Simulation summary

Task: estimate the PBE+D3(BJ) result for TiZr3Se4Te4 [P3m1].
Answer: ΔH_f -1.1 eV atom⁻¹

Q: What does DFT (PBE) give for MgCd2GeO4 [Amm2]?
A: The ΔH_f is -1.3 eV atom⁻¹.

Q: What does DFT-LDA give for ordered ZrS0.25Se1.5Te0.25 [No. 6] (remark: doubtful: it includes the strain energy of another functional's geometry)?
A: The ΔH_f is -1.2 eV atom⁻¹.

Q: What does SevenNet-0 (machine-learned potential) give for Sn2GeSeTe2 [No. 156]?
A: The ΔH_f is -0.3 eV atom⁻¹.

Q: What does DFT (PBE) give for TaAlPb2O6 [No. 225]?
A: The ΔH_f is -2.2 eV atom⁻¹.

Task: estimate the SevenNet-l3i5 (machine-learned potential) result for PdN2 [No. 141].
Answer: ΔH_f 1.8 eV atom⁻¹

Q: What does DFT-LDA give for Sb2STe2 [No. 8] (remark: doubtful: it includes the strain energy of another functional's geometry)?
A: The ΔH_f is -0.1 eV atom⁻¹.

Q: What does DFT (PBEsol) give for Ga3As2P [No. 156]?
A: The ΔH_f is -0.3 eV atom⁻¹.

Task: estimate the PET-OMat-S (machine-learned potential) result for an ultrathin sheet of GaTe.
Answer: ΔH_f -0.4 eV atom⁻¹

Q: What does PET-OMat-S (machine-learned potential) give for SnZnN2 [No. 187] (remark: doubtful: it includes the strain energy of another functional's geometry)?
A: The ΔH_f is 0.7 eV atom⁻¹.

Task: estimate the SevenNet-l3i5 (machine-learned potential) result for In2LuLaO6 [No. 121].
Answer: ΔH_f -2.3 eV atom⁻¹

Task: estimate the DFT-LDA result for NbPtSe4 [P2/m] (remark: doubtful: it includes the strain energy of another functional's geometry).
Answer: ΔH_f -0.4 eV atom⁻¹

Task: estimate the PBE+D3(BJ) result for ordered In0.5Ga0.5Sb0.5As0.5 [No. 160].
Answer: ΔH_f -0.1 eV atom⁻¹

Task: estimate the DFT (PBEsol) result for Sc2Y3In3O12 [R3].
Answer: ΔH_f -2.9 eV atom⁻¹

Q: What does r2SCAN+rVV10 give for AlBAs2 [No. 12] (remark: doubtful: it includes the strain energy of another functional's geometry)?
A: The ΔH_f is 0.1 eV atom⁻¹.

Task: estimate the r2SCAN meta-GGA result for ordered In0.8Ga0.2Sb [No. 160] (remark: doubtful: it includes the strain energy of another functional's geometry).
Answer: ΔH_f -0.2 eV atom⁻¹

Task: estimate the optB88-vdW result for ordered ZrS1.5Se0.5 [No. 156] (remark: doubtful: it includes the strain energy of another functional's geometry).
Answer: ΔH_f -1.7 eV atom⁻¹

Task: estimate the r2SCAN meta-GGA result for Sn2SeH2 [No. 12] (remark: doubtful: it includes the strain energy of another functional's geometry).
Answer: ΔH_f 0.0 eV atom⁻¹

Task: estimate the r2SCAN meta-GGA result for SnZnO2 [No. 99] (remark: doubtful: it includes the strain energy of another functional's geometry).
Answer: ΔH_f -1.3 eV atom⁻¹

Q: What does DFT (PBEsol) give for Co10MoNb [No. 148]?
A: The ΔH_f is 0.0 eV atom⁻¹.

Task: estimate the DFT-LDA result for ordered Hf0.5Ti0.5I4 [No. 3] (remark: doubtful: it includes the strain energy of another functional's geometry).
Answer: ΔH_f -1.2 eV atom⁻¹

Task: estimate the DFT (PBE) result for Al2CuRu [No. 123] (remark: doubtful: it includes the strain energy of another functional's geometry).
Answer: ΔH_f -0.5 eV atom⁻¹

Task: estimate the revPBE+D3(BJ) result for CuPt-ordered InAs0.5Sb0.5 [No. 160].
Answer: ΔH_f 0.0 eV atom⁻¹

Q: What does DFT (PBEsol) give for Mo2Ta [No. 139] (remark: doubtful: it includes the strain energy of another functional's geometry)?
A: The ΔH_f is -0.2 eV atom⁻¹.